DFT results

## MoF3 adsorbed on the Mo (110) facet
rev-vdW-DF2 results
remark: some starts fell apart, so it may be short-lived
zero-point energy change on adsorption: 0.04 eV
net Bader charge on the adsorbate: -0.84 e
work function change on adsorption (one adsorbate per 1.12 nm²): 0.83 eV
highest harmonic wavenumber of the adsorbate: 604 cm-1